Computed values

low-density a-InGaZnO₄ (ρ = 5.53 g/cm³), Zn atom (bonded to 4 O; 3.00 Å from the defect) at an O vacancy (charge +2; the missing O was bonded to 3 In and 1 Ga; nearest metals In at 1.7 Å, Ga at 2.5 Å, In at 2.5 Å, In at 2.6 Å and Zn at 3.0 Å) by DFT (r2SCAN) (remark: not checked against measurements; a learned potential made the glass; includes a lasting rearrangement of the glass; without the cell's charged background, about 0.2 eV higher per unit of positive charge; with the core hole its sign may differ) -> initial-state Zn 1s binding-energy shift (relative to its element's mean in the defect-free film) 0.01 eV, initial-state Zn 1s binding-energy shift (relative to the same atom without the defect) 0.06 eV